Calculated properties

orthorhombic AsGePr₂ (Cmcm), face: (0 1 0) by r²SCAN → surface energy of the most stable (010) termination 0.76 J/m2, work function Φ of the (010) surface (lowest-energy termination) 3.48 eV